formula & symmetry & theory & result \\
\hline
Y$_4$Ga$_2$O & I4/mmm, no. 139 & PBEsol & formation energy per atom -1.2 eV atom⁻¹ \\
La$_2$Ag$_2$SiSn & P3m1, no. 156 & HSE03 & computed E$_{gap}$ 0.0 eV \\